Calculated properties

When Ba3CaTc2N6 (P-3m1) is calculated with r2SCAN shifted to the HSE06 gap, the n(E ⊥ c) at 589 nm is 2.67 and the refractive index n_c at 589 nm is 2.50. When BaLuAgSe₂S (No. 63) is calculated with r2SCAN+rVV10 shifted to the HSE06 gap, the refractive index n_a at 589 nm is 2.73, the refractive index at 589 nm for light polarized along b is 2.66 and the refractive index n_c at 589 nm is 2.69. When CsPb₃Cl₇ (No. 12) is calculated with r2SCAN shifted to the HSE06 gap + SOC, the refractive index for 589 nm light polarised at an angle of 37° to the a-axis is 2.13, the refractive index n for 589 nm light polarised at 51° to the c axis is 2.15 and the refractive index at 589 nm for light polarized along b is 2.26. When NaTlFeBr₅ (No. 15) is calculated with r2SCAN+U+rVV10 shifted to the HSE06 gap, the refractive index for 589 nm light polarised at an angle of 27° to the a-axis is 2.07, the refractive index n for 589 nm light polarised at 50° to the c axis is 2.11 and the refractive index at 589 nm for light polarized along b is 2.18. We ran r2SCAN shifted to the HSE06 gap on Cu₂CdSiTe₂S₂ (No. 5) and found that its refractive index n for 589 nm light polarised at 17° to the c axis is 3.15, its refractive index at 589 nm for light polarized along b is 3.22 and its refractive index for 589 nm light polarised at an angle of 43° to the a-axis is 3.27. When Nb₃SBr₇ (No. 156) is calculated with r2SCAN+rVV10 shifted to the HSE06 gap, the n(E ⊥ c) at 589 nm is 2.47 and the refractive index n_c at 589 nm is 3.28. We ran r2SCAN shifted to the HSE06 gap + SOC on Li₄HI₅ (No. 8) and found that its refractive index at 589 nm for light polarized along b is 1.82, its refractive index for 589 nm light polarised at an angle of 42° to the a-axis is 1.84 and its refractive index n for 589 nm light polarised at 46° to the c axis is 1.92. We ran r2SCAN shifted to the HSE06 gap on LiPaVS₄ (No. 74) and found that its refractive index n_a at 589 nm is 3.02, its refractive index at 589 nm for light polarized along b is 3.13 and its refractive index n_c at 589 nm is 3.42. We ran r2SCAN+rVV10 shifted to the HSE06 gap on ZnAs₂O₄ (zinc metaarsenite) (No. 14) and found that its refractive index n for 589 nm light polarised at 21° to the c axis is 1.96, its refractive index at 589 nm for light polarized along b is 1.98 and its refractive index for 589 nm light polarised at an angle of 20° to the a-axis is 2.03. Experimentally, it has a refractive index of 1.98 (leiteite, single crystal, at 589 nm, greatest principal value). When NaMgBi (No. 129) is calculated with r2SCAN+rVV10 shifted to the HSE06 gap, the n(E ⊥ c) at 589 nm is 4.05 and the refractive index n_c at 589 nm is 3.87. We ran r2SCAN+rVV10 shifted to the HSE06 gap on C₁₄H₁₂N₄O₄ (No. 2) and found that its refractive index for 589 nm light polarised at an angle of 38° to the a-axis is 1.52, its RI at 589 nm (vibration direction 56° from b) is 1.97 and its refractive index n for 589 nm light polarised at 20° to the c axis is 2.41. When K₂MnZr₃S₈ (No. 160) is calculated with r2SCAN+rVV10 shifted to the HSE06 gap, the n(E ⊥ c) at 589 nm is 2.86 and the refractive index n_c at 589 nm is 2.29. When RhSbS (Pmn21) is calculated with r2SCAN shifted to the HSE06 gap, the refractive index n_a at 589 nm is 5.36, the refractive index at 589 nm for light polarized along b is 5.30 and the refractive index n_c at 589 nm is 5.23. When ZnGe(PO₄)₂ (No. 12) is calculated with r2SCAN shifted to the HSE06 gap, the refractive index at 589 nm for light polarized along b is 1.70, the refractive index for 589 nm light polarised at an angle of 32° to the a-axis is 1.72 and the refractive index n for 589 nm light polarised at 35° to the c axis is 1.74. When C₈H₈AgN₃O₃ (No. 2) is calculated with r2SCAN+rVV10 shifted to the HSE06 gap, the refractive index for 589 nm light polarised at an angle of 3° to the a-axis is 1.60, the refractive index n for 589 nm light polarised at 25° to the c axis is 1.94 and the RI at 589 nm (vibration direction 36° from b) is 2.04. We ran r2SCAN shifted to the HSE06 gap on CaAl₂F₈ (No. 15) and found that its refractive index n for 589 nm light polarised at 38° to the c axis is 1.37, its refractive index at 589 nm for light polarized along b is 1.38 and its refractive index for 589 nm light polarised at an angle of 37° to the a-axis is 1.40. When HoAl₃C₃ (No. 194) is calculated with r2SCAN shifted to the HSE06 gap, the n(E ⊥ c) at 589 nm is 3.49 and the refractive index n_c at 589 nm is 4.05. We ran r2SCAN+rVV10 shifted to the HSE06 gap on C₁₄H₁₄CdN₂O₅S₂ (No. 15) and found that its refractive index n for 589 nm light polarised at 55° to the c axis is 1.62, its refractive index at 589 nm for light polarized along b is 1.89 and its refractive index for 589 nm light polarised at an angle of 12° to the a-axis is 2.00. We ran r2SCAN shifted to the HSE06 gap on NdCuW₂O₈ (No. 2) and found that its refractive index n for 589 nm light polarised at 11° to the c axis is 2.11, its refractive index for 589 nm light polarised at an angle of 16° to the a-axis is 2.32 and its RI at 589 nm (vibration direction 29° from b) is 2.46. When LaTiTaO₆ (No. 33) is calculated with r2SCAN shifted to the HSE06 gap, the refractive index n_a at 589 nm is 2.21, the refractive index at 589 nm for light polarized along b is 2.21 and the refractive index n_c at 589 nm is 2.31. We ran r2SCAN+rVV10 shifted to the HSE06 gap on PdBrCl (No. 14) and found that its refractive index for 589 nm light polarised at an angle of 28° to the a-axis is 2.81, its refractive index n for 589 nm light polarised at 41° to the c axis is 3.87 and its refractive index at 589 nm for light polarized along b is 4.03. We ran r2SCAN shifted to the HSE06 gap on orthorhombic CuGeO3 (Pmma) and found that its refractive index n_a at 589 nm is 1.83, its refractive index at 589 nm for light polarized along b is 2.01 and its refractive index n_c at 589 nm is 1.86. We ran r2SCAN shifted to the HSE06 gap on Rb₂O₂H₂SeCl₄ (No. 36) and found that its refractive index n_a at 589 nm is 2.04, its refractive index at 589 nm for light polarized along b is 2.05 and its refractive index n_c at 589 nm is 1.71. We ran r2SCAN shifted to the HSE06 gap on BiB3O6 (Pca21) and found that its refractive index n_a at 589 nm is 2.03, its refractive index at 589 nm for light polarized along b is 2.03 and its refractive index n_c at 589 nm is 2.05. In experiments on BiB3O6 (C2), the refractive index is 1.917 (single crystal, at 1064 nm, greatest principal value, 298 K) and the refractive index is 1.919 (single crystal, greatest principal value).